First-principles data

Formula, Symmetry, Case, Functional, Remark, Result
Pt4TlP6, C2/c, -, "a learned potential, on a structure that the potential relaxed and DFT didn't", -, "V_MLIP (MLIP-relaxed geometry, not DFT-relaxed) 16.68 Å3/atom; E_f (MLIP energy and geometry, not DFT-relaxed) -0.596 eV atom⁻¹; ΔE_MLIP vs. competing phases (MLIP-relaxed, not DFT-relaxed) 49 meV/atom"
β-CaB₄O₇, -, -, r2SCAN meta-GGA, -, magnetization M 0.00 μB per atom
"GaAs with 40% GaP, doped with 10^18.7 cm⁻³ Be and 10^18 cm⁻³ N, grown at 850 °C with anion share 0.7", -, -, VASP (PBEsol), "in holes, at the solubility limit", log₁₀(doping limit/cm⁻³) 12.83
rhombohedral LiPaO₃, R-3m, (0001) surface plane, r²SCAN+rVV10, -, ionisation energy 5.64 eV